fluorinated m-HfO2(001) with 7.6 bridging F/nm², surface F atom (bonded to 2 Hf, and to Hf of the adsorbate; level with the adsorbate-free surface's top heavy atom) beside intact adsorbed HfCp(NMe2)3, surface coverage 0.95 nm⁻² by r2SCAN ΔSCF on r2SCAN+rVV10 geometries (remark: its lab check passed, but had no case like this; one of several forms of this termination; the surface is metastable, as it has a lower form) -> E_B(F 1s) (adsorbate-free surface E_vac = 0, calibrated to one experimental line) 691.40 eV